Calculated properties

Formula & Symmetry & System & Method & Remark & Result \\
\hline
WOBr* → WO* + Br* on W(110) & - & - & rev-vdW-DF2 & - & stretched W-Br bond length in the TS geometry (bond breaking) 3.35 angstrom; magnitude of the imaginary vibrational wavenumber at the saddle point, slab kept rigid 63 cm-1; transition-state net Bader charge of the adsorbate -1.00 e; ZPE correction to E_a,fwd -0.01 eV \\
free-standing (100) slab of polar orthorhombic (Pca21) ZrO2 with 8 cation layers & - & polar axis along c, 2 O per surface replaced by 2 F each, per 26 Å² cell & r2SCAN+rVV10 & not checked against measurements & effective CN in cation plane 1, numbered from the surface inward and averaged over both faces 6.5; effective CN in cation plane 2, numbered from the surface inward and averaged over both faces 6.8; effective CN in cation plane 3, numbered from the surface inward and averaged over both faces 6.8; effective CN in cation plane 4, numbered from the surface inward and averaged over both faces 6.8 \\
non-crystalline Al2O3 with 7.2 surface OH groups per square nanometer & - & MoO2Cl2 adsorbed on a full inhibitor layer of CF3COOH (bound by CF3COOH + OH* → C2O2F3* + H2O; 3.6 per nm²), less one molecule per cell,, at a gas pressure of 10 Pa, in a 1.11 nm² simulation cell & transition-state theory on r2SCAN+rVV10 & not checked against measurements; one patch of a glass that a learned potential made; the slab has a lower form; with estimated vibrations & log10(equilibrium coverage) of the molecularly adsorbed species at 400 °C, as a fraction of sites and with reactions neglected -5.4 \\
amorphous InGaZnO4 & - & Ga atom (bonded to 4 O at 1.79 to 1.95 Å), defect-free, quenched sample 1 & LAK on r2SCAN geometries & such values missed their lab check; a learned potential made the glass & nuclear quadrupole coupling constant C_Q of ⁷¹Ga 22.1 MHz \\
amorphous SiO2 with 4.1 OH per nm² & - & tricarbonyl(trimethylenemethane)ruthenium adsorbed on a full inhibitor layer of acetic acid (bound by AcOH + OH* → C2H3O2* + H2O; 3.4 per nm²), 1.45 nm² cell & transition-state theory on HSE06-D3(BJ)//r2SCAN+rVV10 & not checked against measurements; one patch of a glass that a learned potential made; the slab has a lower form; with estimated vibrations & Arrhenius E_a for molecular desorption at 250 °C 0.53 eV; lg(k_des/s⁻¹), molecular desorption, T = 150 °C 11.2; lg(k_des/s⁻¹), molecular desorption, T = 250 °C 12.4 \\
LuPtGa & Pnma, No. 62 & after r2SCAN structural relaxation, unit cell with b < a < c & r2SCAN with spin–orbit coupling & - & ballistic-limit conductance per cross-sectional area, current crossing the (111) plane 0.499 ×10¹⁵ S/m² \\
an extra Cu atom in densified amorphous SiO2 & - & charge +1, Fermi level at mid-gap, mean over cells' lowest sites & HSE06 on r2SCAN geometries & not checked against measurements; the glass is a bond-switching model & E_sol vs. isolated Cu atom -1.67 eV \\
HfCl4/β-Ga2O3(010) adsorption system, bare surface & - & 0.73 intact molecules per nm² & RPA@PBEsol//r2SCAN+rVV10 & not checked against measurements; the surface is metastable, as it has a lower form; at best metastable, as a reacted form is lower in r2SCAN+rVV10; a bond of the surface opens & adsorption energy (negative if bound) -3.59 eV \\
*SiF2CH3 → *CH3 + *SiF2 on the Si-terminated (112) facet of tetragonal-phase MoSi2 & - & - & harmonic transition-state theory on optB88-vdW//rev-vdW-DF2 & the same calculation in rev-vdW-DF2 missed its lab check on barriers; only an estimate, as no saddle converged & log10 of the forward rate constant in s⁻¹ at 200 °C 1.9; log10 of the forward rate constant in s⁻¹ at 300 °C 3.6; log10 of the forward rate constant in s⁻¹ at 400 °C 4.9; base-10 logarithm of the per-site reverse rate constant in s⁻¹ at 300 °C and unit coverages 3.8 \\
amorphous In-Ga oxide (In:Ga = 3:1) & - & In atom (bonded to 5 O; to 6 O without the defect; 2.38 Å from the defect) at an O vacancy holding one H (charge +1; as H on metal; the missing O was bonded to 3 In and 1 Ga; nearest metals Ga at 1.8 Å, In at 2.3 Å, In at 2.4 Å, In at 2.8 Å and In at 3.7 Å) & LAK on r2SCAN geometries & such values missed their lab check, which had only other elements; a learned potential made the glass & ¹¹⁵In quadrupolar coupling constant C_Q 192 MHz \\
Zn at the Cu Σ3 (112)[1-10] symmetric tilt GB (fcc) & - & solute concentration at the boundary of 1 atom/0.63 nm² & RPBE & the same calculation in r2SCAN missed its lab check & segregation energy at the preferred site with respect to the substitutional position in bulk Cu (negative = exothermic) -0.06 eV \\
CH3N(CH2)CH2CH(CH3)O* dissociation to CH3CH(O)CH2N(CH2)CH2* + H* on Ni-terminated δ-Ni2Si(100) (cell axes ordered b < a < c) & - & - & harmonic transition-state theory on rev-vdW-DF2 & this method missed its lab check on barriers & log10 of the forward rate constant in s⁻¹ at 200 °C 7.0; log10 of the forward rate constant in s⁻¹ at 300 °C 8.0; log10 of the forward rate constant in s⁻¹ at 400 °C 8.8; base-10 logarithm of the per-site reverse rate constant in s⁻¹ at 300 °C and unit coverages 8.1 \\